At the DFT (r2SCAN) level, Sc3Sn7 in Cmmm shows a magnetization M of 0.0 μB/atom.

At the DFT (r2SCAN) level, Rb2Sb4S7 in P21/c, monoclinic shows an optical permittivity ε_opt of 7.30.

According to r2SCAN, from the optical spectrum, CsAu2Sn2 in C2/m, monoclinic has a Drude plasma energy ħω_p of 3.66 eV.

At the r2SCANh level, BaMg2Al2N4 in Cm, monoclinic shows an E_form of -1.2 eV/atom.